When aluminum tantalum telluride (AlTaTe4) in P-6m2, hexagonal is calculated with PBE+D3(BJ), the cell volume per atom is 26 Å^3/atom.
When CsCl-type rhodium aluminide is calculated with MACE-MPA-0 (machine-learned potential) (remark: without LO-TO splitting), the ω_max(Γ) is 262 1/cm.
When intermetallic Fe8Co7Ni in P4/mmm, tetragonal (-1% biaxial strain in the (001) plane) is calculated with MEAM (force field), the E(ε) − E(0) is 0.867 meV atom⁻¹ and the ⟨σ_∥⟩ (tension positive) is -1.156 GPa.
When magnesium cadmium tin oxide (Mg4CdSnO6) in P-3m1, trigonal is calculated with GGA-PBE, the calculated minimum direct band gap is 1.453 eV.